When a single Cu adatom on Cu(100) with 3% in-plane biaxial tension is calculated with transition-state theory on PBEsol with r2SCAN+rVV10's prefactor (remark: not checked against measurements), the jump rate per path along the easiest diffusion direction at 25 °C is 7.2 s⁻¹, the jump rate per path along the easiest diffusion direction at 100 °C is 1600 s⁻¹, the jump rate per path along the easiest diffusion direction at 250 °C is 800000 s⁻¹ and the jump rate per path along the easiest diffusion direction at 400 °C is 2.5e+07 s⁻¹. When a single Cu adatom on W-substituted Ru(0001) (W in 1/4 of the top layer) is calculated with transition-state theory on r2SCAN+rVV10 (remark: not checked against measurements; the added element's arrangement is assumed), the jump rate per path along the easiest diffusion direction at 25 °C is 4.1e+09 s⁻¹, the jump rate per path along the easiest diffusion direction at 100 °C is 1.4e+10 s⁻¹ and the jump rate per path along the easiest diffusion direction at 250 °C is 5.8e+10 s⁻¹.